Ag₂IBr(100) [P4/nmm, #129] (8.6-Å-thick slab) was studied in HSE06@PBE, where its ionization energy equals 6.50 eV.